Computed values

We ran HSE03 on Br2 Cl9 I1 Li12 in C2/m, no. 12 (remark: doubtful: it includes the strain energy of another functional's geometry) and found that its mixing enthalpy with respect to R-3m Li4Cl3Br and R-3m Li4Cl3I is 1.178 meV atom⁻¹.